Simulation summary

Crystal; Space group; System; Functional; Remark; Result
non-crystalline In–Ga–Zn oxide with [In]:[Ga]:[Zn] = 1:2:1; -; "In atom (neighbours O at 2.04, 2.10, 2.15, 2.16 and 2.20 Å; nearest metal Ga at 3.01 Å; 3.77 Å from the defect) at an O vacancy (charge +1; the missing O was bonded to 1 Ga and 3 Zn; nearest metals Zn at 1.8 Å, Zn at 1.8 Å, Zn at 2.1 Å, Ga at 2.7 Å and In at 3.5 Å)"; DFT-r2SCAN; "a learned potential made the glass; it may ionize in a larger cell; this form is never the stable one in HSE06"; "s-projected atomic spin population (PAW sphere) 0.004 electrons; np↑ − np↓ within the atomic PAW sphere 0.000 electrons; net spin of d character in the atom's projector augmented-wave sphere 0.000 electrons"
(101) surface of α-cristobalite SiO₂ with 4.9 Q³ silanols per nm²; -; reaction O-H* + TiBr4 → O-TiBr3* + HBr (first ligand exchange), A_cell = 1.63 nm²; RPBE//r2SCAN+rVV10; not checked against measurements; "initial-state adsorption energy ΔE_ads (negative if energetically favourable) 0.30 eV; energy of reaction ΔEr (reactants and products both separated) 0.21 eV; reaction energy ΔE from non-interacting reactants to adsorbed products, desorption not included 0.23 eV; gaseous product desorption energy -0.02 eV"
free-standing (100) film of 3 cation layers cut from body-centred tetragonal (P42/mnm) ZnO; -; bare slab, Miller indices for a 5.5 × 5.5 × 3.3 Å cell; r2SCAN+rVV10; not checked against measurements; cation interlayer distance d_1,2, counted from the surface and averaged over the two sides of the slab 2.584 Å
the reaction Ti(NH2)F* → Ti(NH)F* + H* on N/Ti-terminated TiN(100); -; -; rev-vdW-DF2; "this method missed its lab check; the barrier may be too low, as DFT didn't follow the whole path"; ETS − EIS, with the adsorbed reactant as initial state 0.82 eV
CuAl₂; I4/mcm, No. 140; vacancy-mediated Cu self-diffusion jump, migration path of 2.4 Å, initial-to-final site vector (0, 0, -0.5) in crystal coordinates; DFT-r2SCAN; not checked against measurements; migration barrier 0.85 eV
Co(CO)3(NO) adsorbed on Si(100)-(2×1), with one OH and one H on each dimer, and every OH on the same side of the row; -; coverage 0.85 per nm², intact; HSE06-D3//r2SCAN+rVV10; "not checked against measurements; at best metastable, as a reacted form is lower in r2SCAN+rVV10"; electronic adsorption energy ΔE_ads, exothermic negative -0.44 eV
reaction Pt(acac)* + H* → Pt* + Hacac* on Pt(111); -; Hacac: acetylacetone (enol), acac: acetylacetonate; r2SCAN+rVV10//rev-vdW-DF2; "the same calculation in rev-vdW-DF2 missed its lab check; the saddle is only one stage's, and another may be higher; DFT didn't follow the whole path"; barrier height from the separately adsorbed reactants 0.61 eV
amorphous Ga-Zn oxide (Ga:Zn = 1:2); -; O atom (bonded to 4 Zn at 1.93 to 2.13 Å), defect-free, quenched sample 1; LAK on r2SCAN geometries; "such values missed their lab check; a learned potential made the glass"; ¹⁷O quadrupole coupling C_Q (eQV_zz/h) -2.01 MHz